Compound & Space group & System & Method & Remark & Work function [eV] \\
\hline
La3RhAl3Sn2 (10-10) & P-62m, #189 & 12.9 Å thick layer & PBEsol & - & 3.08 \\
Ca2MgRh3 (10-10) & P63/mmc, #194 & 14.2 Å thick layer & r2SCAN & - & 2.94 \\
EuCrO3 & Pnma & (100) surface, 8.1 Å film & r2SCAN & not the ground state & 4.72 \\
Sc3AsS2 & P-3m1 & (10-10) surface, 6.4 Å film & r2SCAN & - & 3.77 \\
TiMoGe4 & - & (110) film, about 8 Å thick (on the ordered crystal's own axes), with Al for the outermost Ge & LDA & - & 4.23 \\
Sc2NbZn (110) & P4/mmm, #123 & 8.7 Å thick layer & BLYP & - & 2.59 \\
Sc2MnRh3 & Cmmm & (100) surface, 8.7 Å film & HSE06 & - & 4.00 \\
TaPd6Cu5 & - & film, in (010) orientation,, ~12 Å slab cut parallel to the {110} planes of the tetragonal parent structure & r2SCAN & - & 4.56 \\
MgY4In3 & I4/mmm & (100) surface, 10.5 Å film & PBEsol & - & 3.69 \\
ZrTiSb2 (100) & P21, #4 & 11.0 Å thick layer & LDA & - & 4.27 \\
WCo2Ni (100) & I-4m2, #119 & 3.5 Å thick layer & r2SCAN & - & 4.60 \\
HfAg3 & P4/nmm & (100) surface, 6.4 Å film & PBEsol & - & 3.84 \\
Mg2RhNiSb2 (010) & Ibam, #72 & 6.2 Å thick layer & r2SCAN & - & 3.98 \\
BaSrMgPd (11-20) & R3m, #160 & 4.6 Å thick layer & r2SCAN & - & 2.47 \\
Zr6N5 (110) & C2/m, #12 & 4.6 Å thick layer & HISS & - & 3.38 \\
TiSTe & P2/m, #10 & two-dimensional (2D) nanosheet, 4 layers thick & r²SCAN+D3(BJ) & - & 5.19 \\
Y2CuAl3 & P3m1 & (11-20) surface, 4.4 Å film & BEEF-vdW & - & 3.73 \\
Zr2TiC2 & C2/m & (010) surface, 7.0 Å film & PBEsol & - & 3.75 \\
Sc3GaO (10-10) & P63/mmc, #194 & 15.8 Å thick layer & HSE06 & - & 3.96 \\
V2Te3 & - & Bi substituting for Te (site 1 of 3) in a sheet, 8.33% Bi & r2SCAN & doubtful & 4.59 \\
Zr2MoCu & - & film, in (110) orientation,, about 7 Å thick, with zinc in place of the outermost copper & r2SCAN & - & 4.32 \\
HfPt2Cu & - & film, in (100) orientation,, t_film ≈ 8 Å, surface ∥ parent {110}_tet, Li replacing the outermost Cu & HSE06 & - & 4.20 \\
CaMgAu2 & - & film, in (10-10) orientation,, ~9 Å thick, indexed on the ordered crystal's axes & r2SCAN & - & 3.20 \\
Sr6Pt2Au (11-20) & P-31m, #162 & 14.8 Å thick layer & r²SCAN+SOC & - & 2.57 \\
Nb4VIr5 (101) & P4/mmm, #123 & 11.2 Å thick layer & LDA & - & 4.02 \\
TaNbWMo (110) & P4mm, #99 & 6.8 Å thick layer & vdW-DF-C09 & - & 4.49 \\
Ti4C3O & R-3m & (11-20) surface, 7.6 Å film & LDA & - & 3.81 \\
Rh3Pt & I4/mmm & (100) surface, 7.6 Å film & r²SCAN+D3(BJ)-ATM & - & 5.28 \\
niobium metal & - & film, in (001) orientation,, about 14 Å thick, with molybdenum in place of the outermost niobium & LDA & - & 4.64 \\
RbNaTeBr6 (11-20) & P312, #149 & 3.7 Å thick layer & rMS-RPBEl & - & 5.87 \\
TiPt2 (010) & Immm, #71 & 5.7 Å thick layer & LDA & - & 4.34 \\
Mo3IrPt2 & P2/m & (100) surface, 14.6 Å film & r2SCAN & - & 5.07 \\